PBEsol run on cubic BZO, ε_[001] = -1%, uniaxial finished: energy relative to the unstrained cell = 1.469 meV/atom, uniaxial stress, positive in tension = -3.076 GPa
r2SCAN run on BaSrSi (F-43m) finished: computed smallest direct gap = 0.355 eV
r2SCAN run on Ag2Ga2SSeTe2 (P1) finished: lowest optical phonon at the zone centre (negative if imaginary) = 27.57 cm⁻¹
r2SCAN run on Ge2N2O (Cmc21) finished: longest distance from O to its first shell of neighbours = 1.758 Å
rVV10 run on 3R-molybdenum(IV) sulfide (R3m), ε_[1-100] = -1%, uniaxial finished: energy relative to the unstrained cell = 1.196 meV/atom, uniaxial stress, positive in tension = -1.934 GPa
HSE06 run on CdSSeZn (P-6m2) finished: density = 6.046 g/cm³, mean distance to the nearest neighbour = 2.674 Å, lattice constant a = 3.807 Å, lattice constant c = 12.64 Å, mean distance from the Zn site to its 6 nearest neighbours = 2.641 Å
MACE-MPA-0 (machine-learned potential) run on AcAlLi2SSe2Te (P1) finished: shear modulus (Hill average) = 18.91 GPa, Young's modulus (Hill average) = 48.90 GPa, highest zone-centre vibration of the computed cell = 397.4 cm⁻¹, energy of mixing from Li2AcAlSe3S and Li2AcAlTe3S in the Cm structure = 11.17 meV/atom, Poisson's ratio (Hill average) = 0.293, longitudinal speed of sound in a polycrystal = 3.636 km/s
r²SCAN+D3(BJ) run on CCl6In4O (R3m) finished: computed smallest direct gap = 2.398 eV
HSE06 run on Au4Hg2La5Y (I4mm) finished: energy of formation = -0.73 eV/atom
EAM (force field) run on Ti2Pt3 (C2/m) finished: bulk modulus = 192 GPa
LDA+U run on Cu3S3TeV (R3m) finished: hole mass (harmonic mean over directions) = 0.518 m_e, shear modulus (Hill average) = 26.35 GPa, Young's modulus (Hill average) = 66.52 GPa, elastic constant C11 = 78.71 GPa, elastic constant C12 = 27.17 GPa
r²SCAN+D3(BJ) run on In2S3Sb2Te3 (R-3m) finished: energy of formation = -0.42 eV/atom
HSE06 run on Pd4Al3 (Immm) finished: volume = 14.7 Å³/atom
HSE06+D3 run on F6NO2P (Cmmm) (remark: doubtful: two programs disagree under rVV10) finished: volume = 12.2 Å³/atom
HISS run on C4SiTiW2 (P3m1), +2% biaxial strain parallel to (0001), zero out-of-plane strain finished: density of states within about 0.2 eV of the Fermi level = 0.369 states/eV per atom, energy relative to the unstrained cell = 15.64 meV/atom, mean in-plane stress, positive in tension = 10.01 GPa
PBEsol run on Al5As3Sb2 (I-4m2) (remark: doubtful) finished: static permittivity = 12.5
WC run on AgHfSc2 (P4/mmm) finished: density of states within about 0.2 eV of the Fermi level = 1.022 states/eV per atom, mean Fermi velocity = 2.819 10⁵ m/s
r2SCAN run on Hf2MnRh (P4/mmm), ε_[110] = -0.8%, uniaxial finished: volume = 16.2 Å³/atom
r2SCAN run on MgN4Sc2Si (I-42m) finished: static permittivity = 10.9
PBEsol run on IrPTe (P213) finished: hole mass (harmonic mean over directions) = 0.343 m_e, shear modulus (Hill average) = 107.2 GPa, Young's modulus (Hill average) = 267.0 GPa, elastic constant C11 = 363.1 GPa, elastic constant C12 = 80.31 GPa
r2SCAN run on zinc-blende BeS (F-43m) finished: volume = 14.5 Å³/atom
HSE06 run on SnSiGe2 (P3m1), +3% biaxial strain in the (0001) plane, other dimensions held finished: computed band gap = 0.00 eV
r²SCAN+D3(BJ) run on MoNb3S8 (R3m), -3% (0001) biaxial strain finished: volume = 18.0 Å³/atom
RPA@r²SCAN run on IrMo2Ni (Pmmm) finished: energy of formation = -0.14 eV/atom